Computed values

According to DFT-LDA, a sheet of Janus SnSSe (space group P3m1) (1 layer) (remark: doubtful) has a CBM depth below vacuum of 5.40 eV.

According to DFT (PBE), the (101̄0) face of InAlS₃ (indium aluminum sulfide) (space group R3̄, rhombohedral) (3.7 Å film) has a CBM depth below vacuum of 4.41 eV.